Computed values

At the GGA-PBEsol level, C at the B position in HfV2B6 (P-31m, no. 162) (substitution level 1/18) shows a density of states within about 0.4 eV of the Fermi level of 0.446 states/eV per atom.

According to HSE06, Ga substituting for Sn in Mg2Sn2GeO8 (C2/m) (1 in 4) has a calculated widest gap near the Fermi level of 2.177 eV, a calculated gap between filled and empty levels of 2.028 eV, a net spin moment of the cell of 1 μB and a largest spin moment on one atom of 0.775 μB.

According to r²SCAN, Cd at the Al position in TiPtAl (P6_3/mmc, no. 194) (substitution level 1/12) has a mean distance from the doped site to its 11 nearest neighbours of 2.809 Å and a change in volume per atom of 0.787 %.

According to r2SCAN+D3(BJ)-ATM, monoclinic lanthanum monosilicate (remark: doubtful: it includes the strain energy of another functional's geometry) has an energy of formation of -3.64 eV/atom.

According to MS1, a neutral Al-on-Nb antisite in NbWAlC (P-3m1, no. 164) (32-atom supercell) has a density of states within about 0.4 eV of the Fermi level of 0.395 states/eV per atom.

According to GGA-PBEsol, LaZrCu (Cmcm, no. 63) has a volume of 22.3 Å³/atom.

At the WC level, the (001) YAgSi surface (Pnma, no. 62) (11.9 Å slab) (remark: doubtful: it includes the strain energy of another functional's geometry) shows a surface energy of 1.69 J/m2.

According to PET-MAD-S 1.6+D3(BJ) (machine-learned potential), Cd2PbGeP4 (I-4) has a shear modulus (Hill average) of 28.63 GPa, a Young's modulus (Hill average) of 75.09 GPa, a highest zone-centre vibration of the computed cell of 355.5 cm⁻¹, an energy of mixing from CdGeP2 and CdPbP2 in the I-42d structure of 4.743 meV/atom, a Poisson's ratio (Hill average) of 0.311 and a longitudinal speed of sound in a polycrystal of 4.409 km/s.

According to GGA-PBEsol, MnCo2Ga3 (P4/mmm) (remark: without LO-TO splitting) has a top optical phonon of 263 cm-1.

According to GGA-PBEsol, TaNb3Co2Si4 (C2, no. 5) (remark: doubtful: it relaxed to a cell whose proportions differ from the given one's by over 8%) has a longitudinal speed of sound in a polycrystal of 7.035 km/s, a transverse speed of sound in a polycrystal of 4.082 km/s and an elastic Debye temperature of 561.9 K.

According to optPBE-vdW, the (110) surface of ZrAgAl (I4mm) (10.7 Å film) has a work function of 4.13 eV.

According to r²SCAN, CaAg2Zn2 (I4/mmm, no. 139) has a lattice constant a of 4.170 Å, a lattice constant c of 23.18 Å, a density of 6.370 g/cm³, a mean distance to the nearest neighbour of 2.718 Å and a shortest distance between two atoms of 2.548 Å.